Simulation summary

compound, case, method, remark, stable charge state for E_F from E_V to E_C in GaAs [e]
an As dangling bond (backed by two Ga and one Al) with added SH near the interface of Al2O3 on As-terminated GaAs(001), "1.0 Å into the GaAs from interface 2, the lower As-terminated (001) face of GaAs against Al2O3", HSE06, one site in one model; shallow levels aren't counted; a lower structure may be missing; the passivant also bonds to other atoms, 0.00